Computed values

Task: estimate the r²SCAN+rVV10 result for TaCl5 on the bare molybdenum (110) surface (associative (non-dissociative) adsorption at 0.89 nm⁻²) (remark: at best metastable, as a reacted form is lower in r2SCAN+rVV10).
Answer: shortest bond from adsorbate Cl to surface Mo 2.46 Å, shortest bond from adsorbate Ta to surface Mo 2.68 Å and largest change in Ta-Cl bond length on adsorption 0.265 Å